Formula; Symmetry; Case; Theory; Result
ScV3N4; Cmmm; -; r²SCAN; density of electronic states g(E) within roughly 0.2 eV on either side of the Fermi level 0.635 states/eV per atom
YZn2; Imma, #74; -; LDA; density of electronic states g(E) within roughly 0.4 eV on either side of the Fermi level 0.695 states/eV per atom
HfNb2TaN4; P3m1, #156; -; HSE12+SOC; density of electronic states g(E) within roughly 0.2 eV on either side of the Fermi level 0.142 states/eV per atom
MgHfPtZn; F-43m; -0.75% biaxial strain in the (001) plane; TM; "density of electronic states g(E) within roughly 0.2 eV on either side of the Fermi level 0.435 states/eV per atom; average v_F 4.211 10⁵ m/s; strain energy per atom 0.665 meV per atom; average in-plane stress (σ_xx + σ_yy)/2 (tensile > 0) -0.747 GPa"
NaIrTe2; P6_3/mmc, #194; under biaxial strain of -1.5% in the (0001) plane; MS1; "strain energy per atom 5.287 meV per atom; average in-plane stress (σ_xx + σ_yy)/2 (tensile > 0) -2.113 GPa"
SnCSi; Imm2, #44; (001) plane strained biaxially by +2.4%, remaining dimensions unchanged; GGA-PBEsol; "density of electronic states g(E) within roughly 0.2 eV on either side of the Fermi level 0.211 states/eV per atom; strain energy per atom 14.51 meV per atom; average in-plane stress (σ_xx + σ_yy)/2 (tensile > 0) 5.418 GPa"
B11 TiAu; P4/nmm; +3.38% shear strain between [110] and [001]; r2SCAN+SOC; "density of electronic states g(E) within roughly 0.2 eV on either side of the Fermi level 0.498 states/eV per atom; average v_F 4.308 10⁵ m/s; strain energy per atom 5.449 meV per atom; tangential stress 3.136 GPa"
Ti2SnS2Se4; P3m1, #156; -; rVV10; lowest zone-center optical phonon frequency (negative if imaginary) 20.57 cm⁻¹